DFT results

Q: What does ωB97X-D3(BJ) give for the gas-phase reaction MoH2Cp2 + cyclo[OSiH2OSiH2OSiH2OSiH2] → MoH(OSiH2OSiH2OSiH2OSiH3)Cp2 (second reactant: a molecular model of a siloxane ring of four Si; surface modeled: silica)?
A: The ΔS‡(298 K, 1 bar) relative to separated reactants on the singlet surface is -200.6 J/(mol K) and the zero-point vibrational energy contribution to the enthalpy of activation from separated reactants along the singlet path is 4.1 kJ mol⁻¹.

Q: What does PBEsol ΔSCF on r2SCAN+rVV10 geometries give for a C atom (in C2H5; bonded to 2 H and C, and to 3 Mo of the surface) of reacted GaEt3 (split into C4H10Ga (on Mo) and C2H5 (on Mo)) on clean Mo(110) (θ = 0.89 nm⁻²) (remark: not checked against measurements; other products may be lower)?
A: The core-level C 1s binding-energy shift (relative to C bonded to 2 H, C and Ga in gaseous GaEt3, after adding the adsorbate-free surface's work function) is -0.14 eV.

Task: estimate the rev-vdW-DF2 result for dissociation of adsorbed SiH<sub>3</sub>F into SiH<sub>3</sub>* and F* on Si-terminated t-MoSi<sub>2</sub>(112) (tetragonal).
Answer: TS F···Si distance (bond cleavage) 1.85 Å, abs(ν<sub>imag</sub>) at the TS, rigid slab 237 cm^-1, Bader charge on the adsorbate in the transition state (net) -0.32 e and zero-point energy correction to the forward activation energy -0.03 eV

Task: estimate the a mean-field microkinetic model on r2SCAN+rVV10//rev-vdW-DF2 (worse than guessing on published processes) result for the Ir(CH<sub>2</sub>CHCH<sub>2</sub>)<sub>3</sub>/Si<sub>3</sub>H<sub>8</sub> thermal ALD process for IrSi on Si-terminated IrSi(011) (b < a < c) (doses: 10 Pa for 2 s then 100 Pa for 10 s, with 5 s purges) (remark: this model missed its lab check; growth from the precursor alone may be false; the model has no sink for the precursor's carbon, so any that stays limits growth; no growth of IrSi, with solid SiC favoured; that may be false, as this functional puts deposition too far uphill).
Answer: net growth per cycle (GPC) of Ir at 200 °C 0.00 atoms/nm² and net growth per cycle (GPC) of Si at 200 °C 0.00 atoms/nm²

Task: estimate the r2SCAN+rVV10//rev-vdW-DF2 result for SiH<sub>3</sub>N(CH<sub>3</sub>)<sub>2</sub>_ads → SiH<sub>2</sub>N(CH<sub>3</sub>)<sub>2</sub>_ads + H_ads on silicon-terminated Mo<sub>5</sub>Si<sub>3</sub>(110) (remark: the same calculation in rev-vdW-DF2 missed its lab check; no saddle was found on the path).
Answer: E<sub>max</sub>(proposed path) − E(adsorbed reactant) 0.00 eV and E<sub>max</sub>(proposed path) − E(gas-phase reactant) -1.64 eV

Q: What does r2SCAN give for two H at a single O vacancy site in amorphous In Ga Zn oxide with In, Ga and Zn in the atomic ratio 1:3:6 (E<sub>F</sub> − E<sub>CBM</sub> = 0, vs. ½O<sub>2</sub> and ½H<sub>2</sub>) (remark: a learned potential made the glass; not checked against measurements)?
A: The σ of the defect formation energy E^f over all sampled sites for q = +2 is 0.14 eV and the σ of the defect formation energy E^f over all sampled sites for q = 0 is 0.36 eV.

Task: estimate the HSE06 result for silicon-site palladium in 4H-CSi (h configuration on the Si sublattice, M(q = 0) = 2 μ_B, M(q = -1) = 3 μ_B) (remark: such values missed their lab check).
Answer: free-to-bound emission linewidth at 0 K (electron capture in charge state 0) 0.36 eV and emission FWHM at 0 K for hole capture in charge state -1 0.34 eV

Q: What does r2SCAN give for vacancy-mediated migration of molybdenum in tungsten carbide WC (#187) (substituting for W, as a complex with a vacant W site)?
A: The Bader atomic charge of molybdenum in the transition-state configuration is 1.37 e, the μ(Mo) at the transition state is 0.0 Bohr magnetons, the defect relaxation volume in the saddle-point configuration is 0.2 Å³, the closest Mo-C contact in the saddle-point configuration is 2.19 Å and the closest Mo-W contact in the saddle-point configuration is 2.84 Å.